Calculated properties

| formula | space group | functional | result |
|---|---|---|---|
| Sr2Ca | Cmcm | r2SCAN meta-GGA | net moment 0.00 μB per atom |
| CuPt<sub>2</sub>Fe | I4/mmm | r2SCAN meta-GGA | field gradient Vzz (Fe) -1.00 ×10²¹ V/m²; field gradient's asymmetry (Fe) 0.00; field gradient Vzz (Cu) -1.55 ×10²¹ V/m²; field gradient's asymmetry (Cu) 0.00; quadrupole coupling size (Cu) 8.26 MHz; highest NQR line (Cu) 4.13 MHz |